DFT results

the Sc-Co-In compound Sc2Co2In in P4/mbm was studied in DFT (r2SCAN) (remark: the magnetic order is undecided), where its magnetic moment equals 0.37 μB/atom.